First-principles data

[HSE06] OH on S's site in free-standing monolayer MoSSe (Janus 2H): preferred charge state when the Fermi level lies at the middle of the band gap = 1 e, most positive stable charge state = 1 e, lowest accessible stable charge state q = 0.00 e
[r2SCAN+rVV10] interstitial Si inside the layer in free-standing monolayer WSi2N4: preferred charge state when the Fermi level lies at the middle of the band gap = 0.00 e
[HSE06] single F adatom on a free-standing 2H WSe2 monolayer with 2% in-plane biaxial compression (remark: a charge is only barely stable): preferred charge state when the Fermi level lies at the middle of the band gap = -1 e, most positive stable charge state = 1 e, lowest accessible stable charge state q = -1 e
[rev-vdW-DF2] H-adatom-decorated Zr_Mo in isolated 1L 2H-MoSe2: preferred charge state when the Fermi level lies at the middle of the band gap = -1 e